HSE06 run on zircon-type hafnium(IV) silicate, Y at the Hf position paired with P at the Si position, lowest-energy configuration for each charge state (remark: the supercell may bias an open shell's anisotropy; it may have changed its form; not checked against measurements) finished: change in defect formation energy at -2% biaxial strain in the (001) plane for charge state +1, with the Fermi level at the VBM = 377 meV